Simulation summary

OH-terminated m-ZrO₂(1̄11) (4.5 bridging OH nm⁻²), surface Zr atom (bonded to 6 O, and to F of the adsorbate; 1.5 Å below the adsorbate-free surface's top heavy atom; one of 2 alike) beside intact adsorbed SiF4, coverage 0.75 per nm² / HSE06 ΔSCF on r²SCAN+rVV10 geometries (remark: its lab check passed, but had no case like this; a bond of the surface opens; less sure for a transition metal in a compound) / ΔBE(Zr 3d5/2) vs. the substrate peak: 0.21 eV